Computed values

## ZrSiTe (P4/nmm), +0.5% biaxial strain in the (100) plane
r²SCAN+rVV10 results
elastic strain energy: 0.442 meV/atom
average in-plane stress (tensile positive): 0.662 GPa

## SiO$_2$ (C2)
DFT-PBE results
enthalpy of formation: -2.8 eV atom⁻¹
experiment: SiO2 (cristobalite): formation enthalpy -909.5 kJ/mol (298 K)